Computed values

Ru (0001), bare, reaction [C6H15O3Si]* + HfCp2Me2 → Me* + [C6H15O3Si]Hf(C5H5)2Me* (HfCp2Me2 = bis(cyclopentadienyl)dimethylhafnium) at a full inhibitor layer of trimethoxy(propyl)silane (bound by Si(nPr)(OMe)3 → SiC6H15O3* + ½ H2; 1.9 per nm²), 1.57 nm² surface unit cell / r2SCAN+rVV10 (remark: not checked against measurements; an unconfirmed saddle) / saddle-point energy relative to the isolated reactants 0.64 eV / activation barrier from the adsorbed state 1.33 eV
W (110), bare, reaction Y(MeCp)3 → C18H20Y* + H* (by C-H scission; Y(MeCp)3 = tris(methylcyclopentadienyl)yttrium) at a full inhibitor layer of aniline (bound by aniline → C6H6N* + ½ H2; 2.7 per nm²), 1.48 nm² surface unit cell / rev-vdW-DF2//r2SCAN+rVV10 (remark: not checked against measurements; the inhibitors move aside, over an unknown barrier) / saddle-point energy relative to the isolated reactants 0.33 eV / activation barrier from the adsorbed state 1.22 eV / TS energy on the inhibited surface relative to that on the uninhibited surface, each at its best site 3.54 eV / energy change of reaction from isolated reactants to adsorbed products -0.33 eV
amorphous HfO2 with 6.7 OH per 100 Å² of surface, reaction O-H* + Hf(NMe2)4 → O-Hf(NMe2)3* + HNMe2 (Hf(NMe2)4 = tetrakis(dimethylamido)hafnium) at a full inhibitor layer of butyltrihydroxysilane (bound by Si(nBu)(OH)3 + OH* → SiC4H11O3* + H2O; 4.2 per nm²), 1.19 nm² surface unit cell / rev-vdW-DF2//r2SCAN+rVV10 (remark: not checked against measurements; from a constrained structure, not a true saddle; one patch of a glass that a learned potential made; other bonds change too; the reference layer relaxed to a lower form) / saddle-point energy relative to the isolated reactants 5.55 eV / activation barrier from the adsorbed state 6.22 eV / TS energy on the inhibited surface relative to that on the uninhibited surface, each at its best site 7.22 eV
Cu (111), bare, reaction HfCp(OMe)3 → Hf(C5H5)(OMe)2* + OMe* (HfCp(OMe)3 = (cyclopentadienyl)trimethoxohafnium) at a full inhibitor layer of acetic acid (bound by AcOH → C2H3O2* + ½ H2; 6.7 per nm²), 1.48 nm² surface unit cell / optB88-vdW//r2SCAN+rVV10 (remark: not checked against measurements; an unconfirmed saddle; the inhibitors move aside, over an unknown barrier) / saddle-point energy relative to the isolated reactants 1.52 eV / activation barrier from the adsorbed state 2.14 eV / TS energy on the inhibited surface relative to that on the uninhibited surface, each at its best site 1.88 eV
TiN (100), bare, reaction Ru(tmm)(CO)3 → Ru(tmm)(CO)2* + CO* (Ru(tmm)(CO)3 = tricarbonyl(trimethylenemethane)ruthenium) at a full inhibitor layer of phenol (bound by phenol → C6H5O* + ½ H2; 5.6 per nm²), 1.78 nm² surface unit cell / optB88-vdW//r2SCAN+rVV10 (remark: not checked against measurements; a surface atom is drawn up, over an unknown barrier; from a constrained structure, not a true saddle) / saddle-point energy relative to the isolated reactants 5.53 eV / activation barrier from the adsorbed state 6.06 eV / TS energy on the inhibited surface relative to that on the uninhibited surface, each at its best site 6.11 eV
amorphous SiO2 with 4.1 OH per 100 Å² of surface, reaction O-H* + Mn(iPr-amd)2 → O-Mn(iPr-amd)* + HiPr-amd (Mn(iPr-amd)2 = bis(N,N'-diisopropylacetamidinato)manganese) at a full inhibitor layer of (dimethylamino)trimethylsilane (bound by SiMe3(NMe2) + H* → SiC3H9* + C2H7N; 2.8 per nm²), less one molecule per cell,, 1.45 nm² surface unit cell / rev-vdW-DF2//r2SCAN+rVV10 (remark: not checked against measurements; one patch of a glass that a learned potential made; the slab has a lower form) / saddle-point energy relative to the isolated reactants -0.02 eV / energy change of reaction from isolated reactants to adsorbed products -0.77 eV / E(separated products) − E(separated reactants) -0.22 eV